Within DFT-PBE, a two-dimensional crystal of MoReS4 [Cm] (1 layer) is found to have an electronic density of states near the Fermi level (within about 0.2 eV) of 0.510 states/eV per atom. RhAsI [P3m1] was studied in DFT-PBE, where its electronic density of states near the Fermi level (within about 0.2 eV) equals 0.470 states/eV per atom and its Fermi velocity averaged over the Fermi surface equals 5.256 10⁵ m/s. Within DFT-PBEsol, a thin (100)-oriented layer of Na2Au3 (about 7 Å thick, with Pd for the outermost Au) (remark: doubtful) is found to have an electronic density of states near the Fermi level (within about 0.2 eV) of 0.540 states/eV per atom. the ZnIn2 (101) surface [I4/mcm] (10.5 Å film) was studied in DFT-PBE, where its electronic density of states near the Fermi level (within about 0.2 eV) equals 0.446 states/eV per atom. A (010) film of TiVS2 (about 12 Å thick (on the ordered crystal's own axes), with Cr for the outermost Ti) was studied in DFT-PBEsol (remark: doubtful), where its electronic density of states near the Fermi level (within about 0.2 eV) equals 0.589 states/eV per atom, its spin polarisation of the electronic states near the Fermi level equals 9.55 % and its highest spin moment of any atom equals 2.341 μ_B. Within DFT-PBE, the TaNbC2 (11-20) surface [P-6m2] (7.3 Å film) is found to have an electronic density of states near the Fermi level (within about 0.2 eV) of 0.514 states/eV per atom. Within PBE+D3(BJ), the Ag3O4 (010) surface [P2_1/c] (4.6 Å film) is found to have an electronic density of states near the Fermi level (within about 0.2 eV) of 0.870 states/eV per atom. the CoCu (10-10) surface [P-3m1] (4.3 Å film) was studied in DFT-PBE, where its electronic density of states near the Fermi level (within about 0.2 eV) equals 0.830 states/eV per atom, its spin polarisation of the electronic states near the Fermi level equals -64.87 % and its highest spin moment of any atom equals 1.746 μ_B. Within DFT (LDA), a sheet of Fe2SSe [P4mm] (2 layers) (remark: doubtful) is found to have an electronic density of states near the Fermi level (within about 0.2 eV) of 0.623 states/eV per atom. The (001) surface of rock-salt ScSb [Fm-3m] (14.7 Å film) was studied in DFT-PBE, where its electronic density of states near the Fermi level (within about 0.2 eV) equals 0.157 states/eV per atom. A thin (001)-oriented layer of MgAg2 (about 10 Å thick ({0001} on the underlying hexagonal axes), with Hg for the outermost Ag) was studied in r2SCAN+D3(BJ) (remark: doubtful: the cells may differ in a second way, such as a distortion that only some of them made, so their differences needn't come from the stated change), where its electronic density of states near the Fermi level (within about 0.2 eV) equals 0.321 states/eV per atom. Within DFT-PBE, the (11-20) surface of NiZnInSb [P3m1] (6.4 Å film) is found to have an electronic density of states near the Fermi level (within about 0.2 eV) of 0.681 states/eV per atom. the CoNiSi2 (001) surface [P2_1] (13.3 Å film) was studied in DFT-r2SCAN, where its electronic density of states near the Fermi level (within about 0.2 eV) equals 0.457 states/eV per atom. the TaVRu2 (110) surface [P4/mmm] (6.2 Å film) was studied in DFT-PBEsol, where its electronic density of states near the Fermi level (within about 0.2 eV) equals 1.045 states/eV per atom. the D022-TiGa3 (100) surface (7.5 Å film) was studied in DFT-PBEsol, where its electronic density of states near the Fermi level (within about 0.2 eV) equals 0.725 states/eV per atom. the MoB2 (10-10) surface [P6_3/mmc] (10.1 Å film) was studied in DFT-PBE, where its electronic density of states near the Fermi level (within about 0.2 eV) equals 0.304 states/eV per atom. the TiReSi (10-10) surface [P-62m] (7.8 Å film) was studied in DFT-PBEsol, where its electronic density of states near the Fermi level (within about 0.2 eV) equals 0.767 states/eV per atom. Within DFT-r2SCAN, the beta-MoGe2 (110) surface [I4/mmm] (11.8 Å film) is found to have an electronic density of states near the Fermi level (within about 0.2 eV) of 0.617 states/eV per atom. Within DFT-PBE, a thin (11-20)-oriented layer of TiN (about 7 Å thick) is found to have an electronic density of states near the Fermi level (within about 0.2 eV) of 0.601 states/eV per atom, a spin polarisation of the electronic states near the Fermi level of -7.92 % and a highest spin moment of any atom of 0.222 μ_B. Within DFT-PBEsol, the LiIr3 (100) surface [Imm2] (6.7 Å film) is found to have an electronic density of states near the Fermi level (within about 0.2 eV) of 0.884 states/eV per atom. Within revPBE, the B2 SiRu (110) surface (10.3 Å film) is found to have an electronic density of states near the Fermi level (within about 0.2 eV) of 0.349 states/eV per atom. CoRu [P4/mmm] was studied in DFT (LDA), where its electronic density of states near the Fermi level (within about 0.2 eV) equals 1.471 states/eV per atom and its Fermi velocity averaged over the Fermi surface equals 3.897 10⁵ m/s. A thin (110)-oriented layer of LiAg (about 13 Å thick) was studied in DFT-r2SCAN (remark: doubtful), where its electronic density of states near the Fermi level (within about 0.2 eV) equals 0.304 states/eV per atom. Within AM05, the (10-10) surface of Zr2NbC2N [P-3m1] (11.2 Å film) is found to have an electronic density of states near the Fermi level (within about 0.2 eV) of 0.367 states/eV per atom.